Q: What does r²SCAN+rVV10 give for Ruddlesden-Popper Sr2TiO4 ((001) film clamped to the lattice of SrVO3, space group I4/mmm) (remark: not checked against measurements)?
A: The mean bond length of Sr is 2.650 Å, the shortest bond of Sr is 2.480 Å, the effective coordination number of Sr is 8.8, the largest displacement of Sr from its ideal site is 0.05 Å, the mean bond length of Ti is 1.935 Å and the shortest bond of Ti is 1.909 Å.

Task: estimate the r²SCAN+rVV10 result for Zr-doped SrTiO3 perovskite (1 Zr replacing Ti per 4 f.u.) ((001) epilayer with +1% biaxial strain, sp. gr. P1) (remark: not checked against measurements; for one orientation of the dopants).
Answer: mean bond length of Sr 2.744 Å, shortest bond of Sr 2.570 Å, effective coordination number of Sr 10.4, largest displacement of Sr from its ideal site 0.14 Å, mean bond length of Zr 2.074 Å and shortest bond of Zr 2.051 Å

Q: What does r²SCAN+rVV10 give for perovskite SrTiO3 ((110) film clamped to the lattice of BaSnO3, space group Cc) (remark: not checked against measurements)?
A: The mean bond length of Sr is 2.766 Å, the shortest bond of Sr is 2.605 Å, the effective coordination number of Sr is 10.3, the largest displacement of Sr from its ideal site is 0.26 Å, the mean bond length of Ti is 1.925 Å and the shortest bond of Ti is 1.847 Å.

Task: estimate the r²SCAN+rVV10 result for Ruddlesden-Popper Sr5Ti4O13 ((001) film at -1% biaxial strain, space group Ccce) (remark: not checked against measurements).
Answer: mean bond length of Sr 2.696 Å, shortest bond of Sr 2.482 Å, effective coordination number of Sr 10.4, largest displacement of Sr from its ideal site 0.03 Å, mean bond length of Ti 1.944 Å and shortest bond of Ti 1.928 Å

Task: estimate the r²SCAN+rVV10 result for perovskite SrTiO3 with 1 Zr for Ti in 4 formula units ((001) film clamped to the lattice of SrVO3, space group P4) (remark: not checked against measurements; for one orientation of the dopants).
Answer: mean bond length of Sr 2.681 Å, shortest bond of Sr 2.520 Å, effective coordination number of Sr 10.1, largest displacement of Sr from its ideal site 0.14 Å, mean bond length of Zr 2.056 Å and shortest bond of Zr 2.034 Å

Q: What does r²SCAN+rVV10 give for perovskite SrHfO3 ((001) film at -2% biaxial strain, space group P21/m) (remark: not checked against measurements)?
A: The mean bond length of Sr is 2.655 Å, the shortest bond of Sr is 2.464 Å, the effective coordination number of Sr is 8, the largest displacement of Sr from its ideal site is 0.13 Å, the mean bond length of Hf is 2.063 Å and the shortest bond of Hf is 2.047 Å.

Task: estimate the r²SCAN+rVV10 result for a coherent, periodic (111) multilayer of perovskite-phase SrTiO3 and SrZrO3 (3/1 cation-plane stacking, zero stress, P-1 symmetry) (remark: not checked against measurements).
Answer: mean bond length of Sr 2.738 Å, shortest bond of Sr 2.545 Å, effective coordination number of Sr 10.7, largest displacement of Sr from its ideal site 0.09 Å, mean bond length of Ti 1.960 Å and shortest bond of Ti 1.933 Å

Q: What does r²SCAN+rVV10 give for (Y, F) co-substituted perovskite SrTiO3 (1 Y on Ti sites and 1 F on O sites per 8 formula units) (lowest in energy of the arrangements tried, cell shape and volume relaxed, space group P1) (remark: not checked against measurements)?
A: The mean bond length of Sr is 2.700 Å, the shortest bond of Sr is 2.484 Å, the effective coordination number of Sr is 9.9, the largest displacement of Sr from its ideal site is 0.21 Å, the mean bond length of Ti is 1.939 Å and the shortest bond of Ti is 1.796 Å.

Q: What does r²SCAN+rVV10 give for the 8-formula-unit perovskite SrTiO3 cell containing 1 Ga and 1 Ta in place of Ti atoms (lowest arrangement found, stress-free, space group R3) (remark: not checked against measurements)?
A: The mean bond length of Sr is 2.726 Å, the shortest bond of Sr is 2.614 Å, the effective coordination number of Sr is 11.1, the largest displacement of Sr from its ideal site is 0.13 Å, the mean bond length of Ti is 1.953 Å and the shortest bond of Ti is 1.910 Å.

Task: estimate the r²SCAN+rVV10 result for a coherent, periodic (001) multilayer of perovskite-phase SrTiO3 and SrHfO3 (1 then 1 cation planes per repeat, zero-stress cell, Pc (No. 7)) (remark: not checked against measurements; its symmetry isn't settled).
Answer: mean bond length of Sr 2.727 Å, shortest bond of Sr 2.522 Å, effective coordination number of Sr 10.0, largest displacement of Sr from its ideal site 0.14 Å, mean bond length of Ti 1.949 Å and shortest bond of Ti 1.883 Å

Q: What does r²SCAN+rVV10 give for Sn-doped SrTiO3 perovskite (4 Sn replacing Ti per 8 f.u.) (one quasi-random cell, stress-free, space group Cc) (remark: not checked against measurements)?
A: The mean bond length of Sr is 2.725 Å, the shortest bond of Sr is 2.477 Å, the effective coordination number of Sr is 10.1, the largest displacement of Sr from its ideal site is 0.13 Å, the mean bond length of Ti is 1.954 Å and the shortest bond of Ti is 1.869 Å.

Task: estimate the r²SCAN+rVV10 result for Ruddlesden-Popper Sr3Ti2O7 (stress-free, space group I4/mmm) (remark: not checked against measurements).
Answer: mean bond length of Sr 2.689 Å, shortest bond of Sr 2.473 Å, effective coordination number of Sr 9.8, largest displacement of Sr from its ideal site 0.02 Å, mean bond length of Ti 1.952 Å and shortest bond of Ti 1.946 Å